| compound | space group | system | theory | remark | maximum zone-center phonon frequency (no LO-TO splitting) [cm⁻¹] |
|---|---|---|---|---|---|
| BiScCl$_6$ | R-3 | - | GGA-PBEsol | without LO-TO splitting | 303 |
| UIrGa$_5$ | P4/mmm | +1% axial strain in the [100] direction | GGA-PBEsol | without LO-TO splitting | 249 |
| Au$_2$B$_2$S$_2$TeSe | C2 | - | MACE-MPA-0 (machine-learned potential) | without LO-TO splitting | 657 |
| RuCoAg$_2$Al$_6$ | P3m1 | - | GGA-PBEsol | without LO-TO splitting | 383 |
| Mg$_3$HfTi$_2$Ag$_6$ | Cmmm | - | MACE-MPA-0 (machine-learned potential) | without LO-TO splitting | 230 |
| LuNiPd$_3$In | R3m | - | PET-OMat-S (machine-learned potential) | without LO-TO splitting | 288 |
| Cd$_3$BeS$_2$Te$_2$ | Pmm2 | - | PET-MAD-S 1.6 (machine-learned potential) | without LO-TO splitting | 459 |
| C$_{10}$H$_4$N$_2$S$_2$ | P-1 | at 2 GPa | HSE06+D3(BJ) | without LO-TO splitting | 3258 |
| Ba$_2$ZnO$_3$ | P-3m1 | - | SevenNet-l3i5 (machine-learned potential) | without LO-TO splitting | 397 |
| Ni$_4$Zn$_5$ | I4/mmm | - | PET-OMat-S (machine-learned potential) | without LO-TO splitting | 233 |
| C$_8$H$_6$Se$_2$ | P2$_1$/c | at 1.5 GPa | rVV10 | without LO-TO splitting | 3167 |
| ZrTiFe2Ir2Al2 | P-4m2 | - | PET-OMat-S (machine-learned potential) | without LO-TO splitting | 392 |
| Cr3W6Ta2 | C2/m | - | GGA-PBEsol | without LO-TO splitting | 256 |
| B$_2$NP | - | 2D sheet | GFN1-xTB (tight binding) | without LO-TO splitting | 1087 |
| BaGa4O7 | Pmn21 | - | SevenNet-l3i5 (machine-learned potential) | without LO-TO splitting | 733 |
| MgLu$_2$S$_3$ | P-3m1 | - | GGA-PBEsol | without LO-TO splitting | 353 |